Calculated properties

Fe7InN2 [#225], oxygen interstitial defect; r2SCAN meta-GGA; ΔV on adding one O atom: 8.2 Å3; change in total magnetic moment of the cell on adding one O atom: 2.05 μ_B
Ge5Si11 [P1], interstitial O; r2SCAN meta-GGA; ΔV on adding one O atom: 12.5 Å3; change in total magnetic moment of the cell on adding one O atom: 0.00 μ_B
BaNiO2 [#63], oxygen interstitial; r2SCAN+U; ΔV on adding one O atom: 8.5 Å3; change in total magnetic moment of the cell on adding one O atom: 4 μ_B; absolute value of the volume change upon addition of a single oxygen atom: 8.5 Å3
Zr3Al3C5 [P63/mmc], interstitial O; DFT-LDA; ΔV on adding one O atom: 8.2 Å3; change in total magnetic moment of the cell on adding one O atom: 0.00 μ_B